r2SCAN+SOC gives K2MnTe2 [Ibam] an orbital moment μL of Mn for spins parallel to the a axis of 0.034 μ_B and an orbital magnetic moment of manganese with spins along the b axis of 0.034 μ_B. r2SCAN+SOC predicts that MnZrTe4 [P2/m] has a m_orb(Mn) for M ∥ [1 0 0.56] of 0.069 μ_B, a m_orb(Zr) for M ∥ [1 0 0.56] of 0.006 μ_B and an orbital magnetic moment of zirconium with spins along the b axis of 0.010 μ_B. r2SCAN+SOC gives Fe3Al2Ge [P6_3/mmc] an orbital magnetic moment of iron with spins along c of 0.054 μ_B and an orbital moment μL of Fe for spins parallel to the a axis of 0.050 μ_B. r2SCAN+SOC predicts that BiMgRuO6 [P-31c] has a m_orb(Ru) for M ∥ [0.14 0 1] of -0.016 μ_B, a m_orb(O) for M ∥ [0.14 0 1] of 0.002 μ_B, a μ_orb of Ru (spins ∥ [120]) of -0.011 μ_B and a μ_orb of O (spins ∥ [120]) of 0.002 μ_B. r2SCAN+SOC gives MnTi4N5 [I4/mmm] an orbital magnetic moment of manganese with spins along c of -0.007 μ_B and a μ_orb of Mn (spins ∥ [1 −1 0]) of 0.000 μ_B. r2SCAN+SOC predicts that Cr2Pd6Au [Fmmm] has an orbital magnetic moment of chromium with spins along the b axis of 0.007 μ_B and an orbital magnetic moment of chromium with spins along c of 0.027 μ_B. r2SCAN+SOC gives Sc6MnAl2 [P-62m] an orbital magnetic moment of manganese with spins along c of 0.012 μ_B and an orbital moment μL of Mn for spins parallel to the a axis of 0.014 μ_B. r2SCAN+SOC predicts that Mn2IBr2F [P3m1] has an orbital magnetic moment of iodine with spins along c of 0.011 μ_B and a μ_orb of I (spins ∥ [1 −1 0]) of 0.008 μ_B. r2SCAN+SOC predicts that Zr2Co2Zn3 [C2/m] has a m_orb(Zr) for M ∥ [1 0 −0.53] of 0.003 μ_B, a m_orb(Co) for M ∥ [1 0 −0.53] of 0.061 μ_B and an orbital magnetic moment of zirconium with spins along the b axis of -0.005 μ_B. r2SCAN+SOC gives NiPt5Ag2 [I4/mmm] an orbital magnetic moment of nickel with spins along c of 0.034 μ_B and an orbital moment μL of Ni for spins parallel to the a axis of 0.027 μ_B. r2SCAN+SOC gives ScTiSb [I4/mmm] a μ_orb of Ti (spins ∥ [110]) of -0.020 μ_B and an orbital magnetic moment of titanium with spins along c of -0.017 μ_B. r2SCAN+SOC gives CrPd9Sn2 [P4/mmm] an orbital magnetic moment of chromium with spins along c of 0.014 μ_B and an orbital moment μL of Cr for spins parallel to the a axis of 0.012 μ_B.